Computed values

compound & symmetry & case & functional & remark & result \\
\hline
Al4 La1 Pd1 & Cmcm, #63 & (001) facet, top layer Al, then LaPdAl & r2SCAN & - & work function 3.6 eV \\
Ag3PSe4 & Pmn21 & As on Se's site, site 4b at 0.23 0.64 0.5, in the growth that favours it most & r2SCAN with HSE06 band edges & further charges may be stable & formation energy with Fermi level at valence band top (charge 0) 1.41 eV; formation energy with Fermi level at valence band top (charge -1) 2.23 eV \\